{"compound": "O dangling bond (back-bonded to two Hf atoms) with added H near the amorphous HfO2/monolayer WSe2 interface", "system": "distance from interface 2 into the amorphous HfO2: 1.0 Å", "method": "r2SCAN+rVV10", "remark": "one site in one model; shallow levels aren't counted; a lower structure may be missing", "stable charge across the gap of monolayer WSe2 [e]": 0.00}